First-principles data

Within PBE, TiMoCN in P3m1, trigonal (-1% uniaxial deformation along [1-100]) is found to have a cell parameter a of 2.915 Å, a c of 11.07 Å, a density of 6.882 g/cc, an average nearest-neighbor distance ⟨d_NN⟩ of 2.152 Å, a d_min(Ti–first shell) of 2.118 Å and a longest Ti bond length in the first coordination shell of 2.230 Å.

ordered AgIn0.5Al0.5O2 in P-6m2, hexagonal was studied in MACE-MPA-0+D3(BJ) (machine-learned potential), where its formation energy from the elements equals -1.59 eV atom⁻¹.

Bi2O2Se in I4/mmm, tetragonal (-3% uniaxial deformation along [001]) was studied in PBE+D3(BJ), where its strain energy equals 5.922 meV per atom and its σ_uniaxial (tensile > 0) equals -3.395 GPa.

Within PET-MAD-S 1.6 (machine-learned potential), ordered Sc0.5Al0.5N in Pmmn, orthorhombic is found to have a mean atomic volume of 9.8 Å3/atom.

CuAgCr2Ti2S8 in Imm2, orthorhombic (+2% uniaxial deformation along [100]) was studied in r2SCAN, where its mean atomic volume equals 18.5 Å3/atom.

3R graphite (C) (-0.75% biaxial strain parallel to (0001)) was studied in rev-vdW-DF2 (remark: without LO-TO splitting), where its highest phonon wavenumber at q = 0 (without LO–TO splitting) equals 1598 cm⁻¹. In the lab, unstrained C (diamond, Fd-3m) shows a highest zone-centre phonon of 1332 cm⁻¹ (single crystal, Raman).

Within PBE, PdCo3Si8 in Cmmm, orthorhombic (remark: doubtful: it includes the strain energy of another functional's geometry) is found to have a formation energy from the elements of -0.39 eV atom⁻¹.

HoFe3Ge2 in P6/mmm, hexagonal was studied in PBE, where its mean atomic volume equals 15.1 Å3/atom.

Hf3V2N5 in Immm, orthorhombic was studied in SevenNet-l3i5 (machine-learned potential), where its arithmetic mean of the Voigt and Reuss shear moduli equals 85.09 GPa, its VRH-averaged elastic modulus E equals 229.1 GPa, its Poisson's ratio from the Hill-averaged bulk and shear moduli equals 0.346, its polycrystalline longitudinal elastic wave velocity v_l equals 5.752 km/s, its isotropic aggregate V_S equals 2.789 km/s and its Debye temperature derived from elastic moduli equals 422.9 K.

HfZrMoN3 in P3m1 (-1.2% biaxial strain in the (0001) plane) was studied in LDA, where its mean atomic volume equals 10.6 Å3/atom.

V3InN4 in Pm-3m, cubic was studied in MACE-MPA-0 (machine-learned potential) (remark: not the ground state; without LO-TO splitting), where its highest phonon wavenumber at q = 0 (without LO–TO splitting) equals 552 cm⁻¹.

HfTi2TaO8 in Cmmm, orthorhombic was studied in CHGNet 0.3.0 (machine-learned potential) (remark: without LO-TO splitting), where its highest phonon wavenumber at q = 0 (without LO–TO splitting) equals 598 cm⁻¹.